1. Tl2CN2 (P-1): r2SCAN+rVV10 calculated band gap 1.76 eV
2. Sr2AgSb (strontium silver antimonide) (Amm2): r2SCAN+rVV10 electrons per atom (filled shells, Ag 4d) 9.9, band centre from the Fermi level (filled shells, Ag 4d) -4.69 eV, electrons per atom (filled shells, Sb 5s) 1.8, band centre from the Fermi level (filled shells, Sb 5s) -8.93 eV, electrons per atom (filled shells, Sb 5p) 4.8, band centre from the Fermi level (filled shells, Sb 5p) -1.81 eV
3. CaSc4Zn5 (P4/mmm): r2SCAN states at the Fermi level per eV per atom of its element (Ca 3d) 0.53, states at the Fermi level per eV per atom of its element (Sc 3d) 1.17, states at the Fermi level per eV per atom of its element (Zn 3d) 0.016
4. BaPd2Pt (R-3m): r2SCAN (remark: metallic, and in good metals electrons carry most of the heat) bulk over shear modulus 3.76, longitudinal sound speed 3.54 km/s, transverse sound speed 1.57 km/s, mean sound speed 1.77 km/s, Debye temperature 193 K, minimum lattice thermal conductivity 0.50 W/(m K)
5. Sr3GeS4 (Pmmm): r2SCAN+SOC valence spin splitting 0.00 meV, valence spin splitting coefficient α 0.00 eV Å, conduction spin splitting 0.00 meV, conduction spin splitting coefficient α 0.00 eV Å
6. AuAgBaSiTe4 (C2): r2SCAN shifted to the HSE06 gap+SOC refractive index at 589 nm (along b) 3.36, refractive index at 589 nm (at 60° from a) 3.65, refractive index at 589 nm (at 18° from c) 3.82
7. KAgCl2 (potassium silver chloride) (Cmcm): r2SCAN+rVV10 mean Bader charge (K) 0.86 e, mean Bader charge (Ag) 0.55 e, mean Bader charge (Cl) -0.71 e
8. ScTa5C5 (scandium tantalum carbide) (C2/m): r2SCAN plasma frequency 3.53 eV, rms Fermi velocity 4.66 ×10⁵ m/s, resistivity times mean free path 20.0 ×10⁻¹⁶ Ω m², lowest plasma frequency 3.27 eV, highest plasma frequency 3.80 eV, resistivity times mean free path along best axis 17.4 ×10⁻¹⁶ Ω m²
9. Rb3Na2CuF9 (P-3m1): r2SCAN nearest neighbours (Cu–F) 1.88 Å, nearest neighbours (Na–F) 2.22 Å, nearest neighbours (Rb–F) 2.96 Å
10. CsIn2Br4 (cesium indium bromide) (C2): r2SCAN+rVV10 field gradient Vzz (Cs) 2.66 ×10²¹ V/m², field gradient's asymmetry (Cs) 0.53, quadrupole coupling size (Cs) 0.220 MHz, highest NQR line (Cs) 0.046 MHz
11. BaBr3 (barium bromide) (P2_1/m): r2SCAN+rVV10 permittivity at 633 nm (ε1) -0.04, permittivity at 633 nm (ε2) 0.29
12. Y3NiIn3Sn2 intermetallic (P-62m): r2SCAN (remark: metallic, and in good metals electrons carry most of the heat) bulk over shear modulus 1.83, longitudinal sound speed 4.18 km/s, transverse sound speed 2.35 km/s, mean sound speed 2.61 km/s, Debye temperature 270 K, minimum lattice thermal conductivity 0.60 W/(m K)
13. HfAgZn intermetallic (P-6m2): r2SCAN permittivity at 633 nm (ε1) -13, permittivity at 633 nm (ε2) 25
14. FeO(SO4) (C2/c): r2SCAN+U mean spins with what they induce (Fe) 4 μB
15. MnCr2TaO8 (Cmmm): r2SCAN+U calculated band gap 0.21 eV
16. Rh5Ir2Pt5 intermetallic (C2/m): r2SCAN volume 14.4 Å³/atom
17. Ba3InGaGe2 (barium indium gallium germanide) (Imm2): r2SCAN (remark: metallic, and in good metals electrons carry most of the heat) bulk over shear modulus 1.59, longitudinal sound speed 3.49 km/s, transverse sound speed 2.04 km/s, mean sound speed 2.26 km/s, Debye temperature 210 K, minimum lattice thermal conductivity 0.41 W/(m K)
18. Sc2AgIn intermetallic (P4/mmm): r2SCAN reflectance (450 nm) 41 %, reflectance (550 nm) 45 %, reflectance (633 nm) 47 %, reflectance (650 nm) 48 %
19. Na4Sc3VO8 (sodium scandium vanadium oxide) (R-3m): r2SCAN+U distance to the next valence band of its spin 0.00 eV
20. PrMn2Ge2 (praseodymium manganese germanide) (I4/mmm): r2SCAN volume 19.3 Å³/atom
21. SnAg2SbSe4 (I4/mmm): r2SCAN+rVV10 width of hyperbolic range 0.00 eV, mean interband ε2 from 800 to 2500 nm 34
22. Ba6Te4O12Cl4 (C2/m): r2SCAN nearest neighbours (Te–O) 1.86 Å, nearest neighbours (Ba–O) 2.63 Å, nearest neighbours (Ba–Cl) 3.23 Å
23. Mn2SCl2 (P-3m1): r2SCAN+rVV10 distance to the next valence band of its spin 0.00 eV
24. Tl2FeF6 (thallium iron fluoride) (P-1): r2SCAN+U volume 15.6 Å³/atom